Computed values

When CsMgSb (space group P4/nmm) is calculated with PET-OMat-S+D3(BJ) (machine-learned potential), the lowest Γ-point phonon frequency excluding acoustic modes (imaginary reported as negative) is 53.75 cm^-1, the lattice thermal conductivity at room temperature, averaged over x, y and z is 2.214 W/m-K, the basal-plane (⊥ c) lattice thermal conductivity at room temperature is 2.851 W/m-K, the κ_L,c(300 K) is 0.942 W/m-K and the average lattice thermal conductivity of the isotopically pure crystal at room temperature is 2.248 W/m-K. When InAg2BS4 (space group I-4, #82) (biaxially strained by +2% in the (001) plane) is calculated with r2SCAN, the a is 5.773 Å, the c-axis lattice parameter is 9.810 Å, the D_calc is 4.771 g/cm³, the ⟨d_NN⟩ is 2.175 Å, the shortest center-to-vertex distance in the S coordination polyhedron is 1.944 Å and the longest S–neighbour distance in the first coordination sphere is 1.944 Å. We ran r2SCAN on Ta4CuNiAl4 (space group Amm2) and found that its formation energy from the elements is -0.3 eV per atom. We ran MACE-MPA-0 (machine-learned potential) on AgCa2Ba (space group P4/mmm, #123) and found that its C44 is 10.66 GPa, its Hill-averaged Poisson ratio is 0.265, its longitudinal sound speed in the polycrystalline material is 3.097 km s⁻¹, its S-wave velocity of the polycrystalline material is 1.751 km s⁻¹ and its Θ_D (elastic) is 172.2 K. When Gd3C (space group Immm, #71) is calculated with PBEsol, the lowest Γ-point phonon frequency excluding acoustic modes (imaginary reported as negative) is 80.99 cm^-1. When La4N2S3 (space group C2/c, #15) (uniaxial strain ∥ [010]: +3%) is calculated with PBEsol, the E_strained − E_unstrained is 6.764 meV/atom and the uniaxial stress (tension positive) is 3.064 GPa. We ran PBEsol on Pb3Sn2SeTe4 (space group I4mm) (remark: without LO-TO splitting) and found that its top zone-centre optical mode is 121 cm^-1. When SnInAuCu3 (space group P3m1, #156) is calculated with HSE06, the formation energy from the elements is 0.0 eV per atom. When Ga4NP2Sb (space group P3m1, #156) (+2% strain along [1-100], no Poisson relaxation) is calculated with r2SCAN, the calculated band gap E_g is 0.0 eV. We ran PET-OMAD-S+D3(BJ) (machine-learned potential) on Sr3AsBr3 (space group Pm-3m, #221) and found that its longitudinal sound speed in the polycrystalline material is 3.840 km s⁻¹, its S-wave velocity of the polycrystalline material is 2.186 km s⁻¹ and its Θ_D (elastic) is 226.8 K. We ran HSE06 on AlZnSbTe (space group R3m, #160) and found that its calculated minimum direct band gap is 1.992 eV. We ran HSE06+BSE on zinc-blende ZnS (space group F-43m) and found that its index of refraction n at a wavelength of 589 nm accounting for electron-hole attraction is 2.648. Experiment gives it a refractive index of 2.36 (zincblende, single crystal, n0). When ordered Hf0.5Ti0.5SeTe (space group P2/m, #10) is calculated with optB88-vdW, the formation energy from the elements is -1.1 eV per atom. We ran HSE06 on TaGaSr2O6 (space group I4/m, #87) and found that its calculated minimum direct band gap is 5.694 eV. When Al3Ga2Y2As7 (space group R3m, #160) is calculated with r2SCAN, the hole effective mass (harmonic mean over directions) is 0.290 m0. We ran HSE06 on InLi2Cl3 (space group Immm, #71) (remark: without LO-TO splitting) and found that its top zone-centre optical mode is 337 cm^-1.